Relaxed structures from a DFT study of COOH adsorbed on Si/Ti-terminated Ti5Si3(0001)

They can include metastable forms and reference structures, such as a clean host or a free molecule. Learned potentials proposed many of the starting structures, and made any amorphous part.

A slab (CHO2Si36Ti54, net moment 1 μB), relaxed in rev-vdW-DF2 with the first 48 atoms held:
94
Lattice="12.894 0 0 -6.447 11.1665 0 0 0 25" pbc="T T F"
Si 6.447 0.807 6
Si 2.525 1.458 6
Si 10.369 1.458 6
Ti 0 1.858 6
Ti 4.838 2.793 6
Ti 8.056 2.793 6
Si 0 4.529 6
Si 3.922 5.18 6
Si 8.972 5.18 6
Ti 6.447 5.58 6
Ti -1.609 6.515 6
Ti 1.609 6.515 6
Si 6.447 8.251 6
Si -2.525 8.902 6
Si 2.525 8.902 6
Ti 0 9.303 6
Ti -4.838 10.237 6
Ti 4.838 10.237 6
Ti 4.298 0 7.276
Ti 8.596 0 7.276
Ti -2.149 3.722 7.276
Ti 2.149 3.722 7.276
Ti -4.298 7.444 7.276
Ti 4.298 7.444 7.276
Ti 1.609 0.929 8.552
Ti 11.285 0.929 8.552
Ti 6.447 1.864 8.552
Si 3.922 2.264 8.552
Si 8.972 2.264 8.552
Si 0 2.915 8.552
Ti 4.838 4.651 8.552
Ti 8.056 4.651 8.552
Ti 0 5.586 8.552
Si -2.525 5.987 8.552
Si 2.525 5.987 8.552
Si 6.447 6.637 8.552
Ti -1.609 8.373 8.552
Ti 1.609 8.373 8.552
Ti 6.447 9.308 8.552
Si -3.922 9.709 8.552
Si 3.922 9.709 8.552
Si 0 10.36 8.552
Ti 4.298 0 9.829
Ti 8.596 0 9.829
Ti -2.149 3.722 9.829
Ti 2.149 3.722 9.829
Ti -4.298 7.444 9.829
Ti 4.298 7.444 9.829
Ti 4.868 2.809 11.034
Ti 8.026 2.804 11.022
Ti 6.441 5.539 11.034
Si 6.447 0.771 11.137
Si 2.566 1.482 11.12
Si 10.328 1.483 11.126
Ti 0 1.83 11.089
Si -0.004 4.51 11.07
Si 8.996 5.191 11.137
Ti -1.587 6.534 11.083
Ti 1.568 6.539 11.071
Si 6.448 8.192 11.138
Si -2.549 8.917 11.079
Si 2.539 8.916 11.067
Ti -0.005 9.266 11.077
Ti -4.867 10.252 11.079
Ti 4.866 10.25 11.09
Si 3.88 5.202 11.164
Ti 2.075 3.742 12.532
Ti -2.093 3.755 12.535
Ti -4.239 7.463 12.536
Ti 4.234 7.498 12.529
Ti -2.141 11.124 12.531
Ti 2.15 11.109 12.53
Ti 1.599 0.922 13.484
Ti 11.287 0.927 13.49
Si 9.017 2.245 13.5
Si 3.876 2.252 13.511
Ti -0.007 5.565 13.475
Si 6.445 6.717 13.466
Ti -1.627 8.383 13.475
Ti 1.622 8.388 13.471
Ti 6.448 9.327 13.493
Ti 6.447 1.967 13.566
Ti 7.954 4.58 13.574
Si 2.488 6.006 13.643
Si -0.006 2.861 13.733
Ti 4.879 4.626 13.696
Si -2.5 5.997 13.688
Si -3.956 9.734 13.701
Si 3.963 9.743 13.733
Si 0.001 10.331 13.671
C 6.593 3.872 15.038
O 5.501 4.498 15.5
O 6.618 2.521 15.606
H 5.794 2.427 16.139

A slab (CHO2Si36Ti54, net moment 1.1 μB), relaxed in rev-vdW-DF2 with the first 48 atoms held:
94
Lattice="12.894 0 0 -6.447 11.1665 0 0 0 25" pbc="T T F"
Si 6.447 0.807 6
Si 2.525 1.458 6
Si 10.369 1.458 6
Ti 0 1.858 6
Ti 4.838 2.793 6
Ti 8.056 2.793 6
Si 0 4.529 6
Si 3.922 5.18 6
Si 8.972 5.18 6
Ti 6.447 5.58 6
Ti -1.609 6.515 6
Ti 1.609 6.515 6
Si 6.447 8.251 6
Si -2.525 8.902 6
Si 2.525 8.902 6
Ti 0 9.303 6
Ti -4.838 10.237 6
Ti 4.838 10.237 6
Ti 4.298 0 7.276
Ti 8.596 0 7.276
Ti -2.149 3.722 7.276
Ti 2.149 3.722 7.276
Ti -4.298 7.444 7.276
Ti 4.298 7.444 7.276
Ti 1.609 0.929 8.552
Ti 11.285 0.929 8.552
Ti 6.447 1.864 8.552
Si 3.922 2.264 8.552
Si 8.972 2.264 8.552
Si 0 2.915 8.552
Ti 4.838 4.651 8.552
Ti 8.056 4.651 8.552
Ti 0 5.586 8.552
Si -2.525 5.987 8.552
Si 2.525 5.987 8.552
Si 6.447 6.637 8.552
Ti -1.609 8.373 8.552
Ti 1.609 8.373 8.552
Ti 6.447 9.308 8.552
Si -3.922 9.709 8.552
Si 3.922 9.709 8.552
Si 0 10.36 8.552
Ti 4.298 0 9.829
Ti 8.596 0 9.829
Ti -2.149 3.722 9.829
Ti 2.149 3.722 9.829
Ti -4.298 7.444 9.829
Ti 4.298 7.444 9.829
Ti -1.58 6.523 11.035
Ti 0.007 9.274 11.035
Si 6.452 0.755 11.135
Si 2.552 1.472 11.081
Si 10.358 1.464 11.058
Ti 0.008 1.816 11.076
Ti 4.871 2.797 11.084
Ti 8.035 2.806 11.088
Si -0.002 4.478 11.1
Si 3.896 5.195 11.093
Si 9.019 5.202 11.135
Ti 6.461 5.55 11.084
Ti 1.565 6.541 11.122
Si 6.448 8.22 11.081
Si -2.546 8.914 11.125
Si 2.568 8.929 11.1
Ti -4.863 10.252 11.081
Ti 4.879 10.252 11.076
Ti 4.249 0.015 12.539
Ti 8.67 0.042 12.534
Ti 10.746 3.637 12.534
Ti 2.156 3.7 12.527
Ti 4.321 7.449 12.527
Ti 8.559 7.48 12.539
Ti 4.851 4.644 13.441
Ti 1.635 0.919 13.466
Ti 11.283 0.93 13.458
Ti 6.446 1.91 13.482
Ti 8.016 4.63 13.482
Ti -0.042 5.568 13.49
Si -2.607 5.931 13.503
Ti -1.404 8.255 13.454
Ti 1.604 8.419 13.49
Ti 6.469 9.291 13.466
Si 0.007 10.459 13.503
Si 2.492 6.006 13.624
Si 3.955 2.291 13.706
Si 8.93 2.289 13.743
Si 0.013 2.865 13.672
Si 6.441 6.597 13.706
Si -3.92 9.708 13.696
Si 3.973 9.723 13.671
O 0.079 7.399 14.586
C 1.231 6.734 14.932
O 1.349 6.666 16.301
H 2.174 6.188 16.509

A slab (CHO2Si36Ti54, net moment 3 μB), relaxed in rev-vdW-DF2 with the first 48 atoms held:
94
Lattice="12.894 0 0 -6.447 11.1665 0 0 0 25" pbc="T T F"
Si 6.447 0.807 6
Si 2.525 1.458 6
Si 10.369 1.458 6
Ti 0 1.858 6
Ti 4.838 2.793 6
Ti 8.056 2.793 6
Si 0 4.529 6
Si 3.922 5.18 6
Si 8.972 5.18 6
Ti 6.447 5.58 6
Ti -1.609 6.515 6
Ti 1.609 6.515 6
Si 6.447 8.251 6
Si -2.525 8.902 6
Si 2.525 8.902 6
Ti 0 9.303 6
Ti -4.838 10.237 6
Ti 4.838 10.237 6
Ti 4.298 0 7.276
Ti 8.596 0 7.276
Ti -2.149 3.722 7.276
Ti 2.149 3.722 7.276
Ti -4.298 7.444 7.276
Ti 4.298 7.444 7.276
Ti 1.609 0.929 8.552
Ti 11.285 0.929 8.552
Ti 6.447 1.864 8.552
Si 3.922 2.264 8.552
Si 8.972 2.264 8.552
Si 0 2.915 8.552
Ti 4.838 4.651 8.552
Ti 8.056 4.651 8.552
Ti 0 5.586 8.552
Si -2.525 5.987 8.552
Si 2.525 5.987 8.552
Si 6.447 6.637 8.552
Ti -1.609 8.373 8.552
Ti 1.609 8.373 8.552
Ti 6.447 9.308 8.552
Si -3.922 9.709 8.552
Si 3.922 9.709 8.552
Si 0 10.36 8.552
Ti 4.298 0 9.829
Ti 8.596 0 9.829
Ti -2.149 3.722 9.829
Ti 2.149 3.722 9.829
Ti -4.298 7.444 9.829
Ti 4.298 7.444 9.829
Ti 1.571 6.537 11.039
Si 6.445 0.756 11.119
Si 2.543 1.466 11.071
Si 10.33 1.48 11.1
Ti -0.009 1.825 11.088
Ti 4.857 2.805 11.082
Ti 8.021 2.814 11.086
Si 0.002 4.496 11.116
Si 3.871 5.21 11.149
Si 9.015 5.207 11.119
Ti 6.446 5.557 11.082
Ti -1.57 6.541 11.065
Si 6.449 8.232 11.071
Si -2.559 8.922 11.071
Si 2.555 8.917 11.115
Ti -0.003 9.255 11.066
Ti -4.869 10.255 11.077
Ti 4.862 10.262 11.088
Ti 4.258 0.016 12.529
Ti 2.127 3.645 12.53
Ti 4.354 7.502 12.53
Ti 8.562 7.471 12.529
Ti -2.133 3.715 12.551
Ti 2.163 11.156 12.551
Si 2.659 5.909 13.437
Ti 1.606 0.95 13.466
Ti 11.262 0.943 13.481
Ti 6.447 1.861 13.48
Ti 4.915 4.607 13.467
Ti 8.059 4.653 13.48
Ti 0.056 5.637 13.509
Ti 1.595 8.301 13.508
Ti -1.693 8.422 13.512
Ti 6.429 9.301 13.466
Si -2.537 6 13.589
Si -0.018 10.364 13.589
Si 3.958 2.276 13.705
Si 8.944 2.281 13.673
Si -0.01 2.89 13.708
Si 6.456 6.601 13.705
Si -3.982 9.744 13.68
Si 3.94 9.731 13.708
O 0.449 7.189 14.842
C -0.659 7.841 15.229
O -0.721 7.892 16.562
H -1.534 8.371 16.813

A slab (CHO2Si36Ti54, net moment 1.4 μB), relaxed in rev-vdW-DF2 with the first 48 atoms held:
94
Lattice="12.894 0 0 -6.447 11.1665 0 0 0 25" pbc="T T F"
Si 6.447 0.807 6
Si 2.525 1.458 6
Si 10.369 1.458 6
Ti 0 1.858 6
Ti 4.838 2.793 6
Ti 8.056 2.793 6
Si 0 4.529 6
Si 3.922 5.18 6
Si 8.972 5.18 6
Ti 6.447 5.58 6
Ti -1.609 6.515 6
Ti 1.609 6.515 6
Si 6.447 8.251 6
Si -2.525 8.902 6
Si 2.525 8.902 6
Ti 0 9.303 6
Ti -4.838 10.237 6
Ti 4.838 10.237 6
Ti 4.298 0 7.276
Ti 8.596 0 7.276
Ti -2.149 3.722 7.276
Ti 2.149 3.722 7.276
Ti -4.298 7.444 7.276
Ti 4.298 7.444 7.276
Ti 1.609 0.929 8.552
Ti 11.285 0.929 8.552
Ti 6.447 1.864 8.552
Si 3.922 2.264 8.552
Si 8.972 2.264 8.552
Si 0 2.915 8.552
Ti 4.838 4.651 8.552
Ti 8.056 4.651 8.552
Ti 0 5.586 8.552
Si -2.525 5.987 8.552
Si 2.525 5.987 8.552
Si 6.447 6.637 8.552
Ti -1.609 8.373 8.552
Ti 1.609 8.373 8.552
Ti 6.447 9.308 8.552
Si -3.922 9.709 8.552
Si 3.922 9.709 8.552
Si 0 10.36 8.552
Ti 4.298 0 9.829
Ti 8.596 0 9.829
Ti -2.149 3.722 9.829
Ti 2.149 3.722 9.829
Ti -4.298 7.444 9.829
Ti 4.298 7.444 9.829
Ti -1.584 6.532 11.029
Ti 1.592 6.527 11.03
Si 2.539 1.473 11.066
Si 10.352 1.472 11.068
Ti -0.002 1.825 11.074
Ti 4.857 2.81 11.079
Ti 8.036 2.812 11.076
Si 0.001 4.499 11.095
Si 3.884 5.205 11.125
Si 9.015 5.209 11.135
Ti 6.448 5.544 11.094
Si 6.446 8.228 11.069
Si -2.559 8.922 11.132
Si 2.558 8.92 11.122
Ti 0 9.241 11.053
Ti -4.875 10.259 11.079
Ti 4.873 10.259 11.08
Si 6.446 0.749 11.156
Ti 4.213 0.042 12.536
Ti 8.677 0.031 12.534
Ti 2.132 3.674 12.532
Ti 10.763 3.674 12.53
Ti 4.348 7.481 12.547
Ti 8.537 7.483 12.548
Si -0.004 10.561 13.391
Ti 1.621 0.933 13.46
Ti 11.271 0.933 13.461
Ti 6.446 1.99 13.454
Ti 4.846 4.647 13.489
Ti 8.041 4.643 13.49
Ti -0.007 5.649 13.477
Si -2.589 5.966 13.5
Si 2.573 5.972 13.516
Ti 1.523 8.367 13.53
Ti 6.446 9.288 13.468
Ti -1.534 8.373 13.551
Si 3.947 2.3 13.723
Si 8.947 2.296 13.714
Si -0.001 2.863 13.689
Si 6.444 6.588 13.731
Si -3.954 9.722 13.703
Si 3.952 9.721 13.705
C -0.027 7.229 14.716
O 0.027 8.508 15.061
O -0.077 6.226 15.731
H 0.796 6.168 16.177

A slab (CHO2Si36Ti54, net moment 1.6 μB), relaxed in rev-vdW-DF2 with the first 48 atoms held:
94
Lattice="12.894 0 0 -6.447 11.1665 0 0 0 25" pbc="T T F"
Si 6.447 0.807 6
Si 2.525 1.458 6
Si 10.369 1.458 6
Ti 0 1.858 6
Ti 4.838 2.793 6
Ti 8.056 2.793 6
Si 0 4.529 6
Si 3.922 5.18 6
Si 8.972 5.18 6
Ti 6.447 5.58 6
Ti -1.609 6.515 6
Ti 1.609 6.515 6
Si 6.447 8.251 6
Si -2.525 8.902 6
Si 2.525 8.902 6
Ti 0 9.303 6
Ti -4.838 10.237 6
Ti 4.838 10.237 6
Ti 4.298 0 7.276
Ti 8.596 0 7.276
Ti -2.149 3.722 7.276
Ti 2.149 3.722 7.276
Ti -4.298 7.444 7.276
Ti 4.298 7.444 7.276
Ti 1.609 0.929 8.552
Ti 11.285 0.929 8.552
Ti 6.447 1.864 8.552
Si 3.922 2.264 8.552
Si 8.972 2.264 8.552
Si 0 2.915 8.552
Ti 4.838 4.651 8.552
Ti 8.056 4.651 8.552
Ti 0 5.586 8.552
Si -2.525 5.987 8.552
Si 2.525 5.987 8.552
Si 6.447 6.637 8.552
Ti -1.609 8.373 8.552
Ti 1.609 8.373 8.552
Ti 6.447 9.308 8.552
Si -3.922 9.709 8.552
Si 3.922 9.709 8.552
Si 0 10.36 8.552
Ti 4.298 0 9.829
Ti 8.596 0 9.829
Ti -2.149 3.722 9.829
Ti 2.149 3.722 9.829
Ti -4.298 7.444 9.829
Ti 4.298 7.444 9.829
Ti 1.572 6.538 11.037
Si 6.446 0.755 11.122
Si 2.543 1.468 11.072
Si 10.332 1.481 11.099
Ti -0.008 1.827 11.089
Ti 4.856 2.805 11.08
Ti 8.021 2.814 11.085
Si 0.001 4.497 11.116
Si 3.871 5.21 11.149
Si 9.014 5.207 11.116
Ti 6.446 5.557 11.084
Ti -1.572 6.54 11.071
Si 6.45 8.232 11.071
Si -2.56 8.92 11.073
Si 2.555 8.917 11.116
Ti -0.002 9.255 11.057
Ti -4.868 10.257 11.077
Ti 4.863 10.262 11.089
Ti 4.255 0.013 12.53
Ti -2.133 3.718 12.55
Ti 2.124 3.652 12.531
Ti 4.358 7.504 12.53
Ti 8.562 7.469 12.531
Ti 2.169 11.161 12.55
Si 2.66 5.917 13.439
Ti 11.26 0.944 13.481
Ti 1.609 0.951 13.465
Ti 6.448 1.876 13.474
Ti 4.914 4.607 13.467
Ti 8.069 4.659 13.487
Ti 0.059 5.635 13.512
Ti 1.583 8.305 13.513
Ti -1.688 8.429 13.517
Ti 6.428 9.298 13.466
Si -2.529 6.006 13.6
Si -0.013 10.373 13.57
Si 3.956 2.276 13.701
Si 8.944 2.285 13.675
Si -0.011 2.889 13.707
Si 6.456 6.599 13.709
Si -3.985 9.743 13.681
Si 3.941 9.731 13.708
O 0.439 7.196 14.844
C -0.552 8.021 15.221
O -0.457 8.289 16.529
H -1.175 8.908 16.762
